Experimentally, unstrained CdF2 (C1 (fluorite), Fm-3m) has a refractive index of 1.56 (at 589 nm). HSE06+BSE predicts that CdF2 [Pnma] (+2% biaxial strain in the (010) plane) has a refractive index at 589 nm with excitons of 1.724. G0W0+BSE predicts that tetragonal HfAl2BaO6 [No. 123] has a refractive index at 589 nm with excitons of 2.200. In experiments on unstrained HfO2 (phase not stated), the refractive index is 1.95 (infrared). G0W0+BSE predicts that orthorhombic hafnium dioxide [No. 60] (+1.5% uniaxial strain along [001], other dimensions held) has a refractive index at 589 nm with excitons of 2.143. HSE06+BSE predicts that monoclinic zinc antimonate [No. 12] (at 20 GPa) has a refractive index at 589 nm with excitons of 2.078. HSE06+BSE predicts that monoclinic AlScGa2O6 [No. 12] has a refractive index at 589 nm with excitons of 2.074. In the lab, MgGeO3 (phase not stated) shows a refractive index of 1.755 (at 589 nm, middle principal value). HSE06+BSE gives ilmenite-type MgGeO3 [R-3] a refractive index at 589 nm with excitons of 1.921. HSE06+BSE gives SrCaY4O8 [Amm2] a refractive index at 589 nm with excitons of 2.053. HSE06+BSE predicts that tetragonal TiZrHfO6 [No. 107] has a refractive index at 589 nm with excitons of 2.545. HSE06+BSE predicts that La3YLu2O9 [P3m1] (+1.5% uniaxial strain along [0001]) has a refractive index at 589 nm with excitons of 2.147. Measurements on SiC (P63mc) find a refractive index of 2.6 (4H, 300 K, approximate, below the gap and above infrared absorption bands). G0W0+BSE predicts that 4H-SiC [P63mc] has a refractive index at 589 nm with excitons of 2.682. HSE06+BSE gives LaLuAl2O6 [P4/mmm] a refractive index at 589 nm with excitons of 2.166. G0W0+BSE predicts that GeSi5N8 [I-4] has a refractive index at 589 nm with excitons of 2.207. HSE06+BSE predicts that K2NiF4-type dicalcium germanate [No. 139] (+1.5% biaxial strain in the (001) plane) has a refractive index at 589 nm with excitons of 2.028. Experimentally, KNbO3 (Amm2) at ambient pressure has a refractive index of 2.33 (at 633 nm). HSE06+BSE gives orthorhombic potassium niobium oxide (at 7.5 GPa) a refractive index at 589 nm with excitons of 2.409. G0W0+BSE gives tetragonal CaNa2Br4 [No. 139] a refractive index at 589 nm with excitons of 1.747. HSE06+BSE predicts that cubic Y2CaO4 [No. 227] has a refractive index at 589 nm with excitons of 1.972. G0W0+BSE predicts that tetragonal Ca2B2SiO7 [No. 113] (+2% uniaxial strain along [100]) has a refractive index at 589 nm with excitons of 1.761. HSE06+BSE predicts that wurtzite MgTe [P63mc] (-4.5% uniaxial strain along [11-20]) has a refractive index at 589 nm with excitons of 2.779. As measured, unstrained CaSiO3 (wollastonite, P-1) has a refractive index of 1.632 (at 589 nm, single listed value). HSE06+BSE predicts that cubic monocalcium silicate perovskite (-3% uniaxial strain along [001]) has a refractive index at 589 nm with excitons of 1.944. HSE06+BSE predicts that orthorhombic MgCa2O3 [No. 71] has a refractive index at 589 nm with excitons of 1.970. G0W0+BSE gives Ga2AlN3 [P3m1] (+2% biaxial strain in the (0001) plane) a refractive index at 589 nm with excitons of 2.249. HSE06+BSE gives LiBaCa3B3N6 [R-3m] a refractive index at 589 nm with excitons of 2.186. HSE06+BSE predicts that monoclinic Al2Cd2SiGeO8F2 [No. 5] has a refractive index at 589 nm with excitons of 1.862. HSE06+BSE gives monoclinic LiH3NBr [No. 4] a refractive index at 589 nm with excitons of 1.806.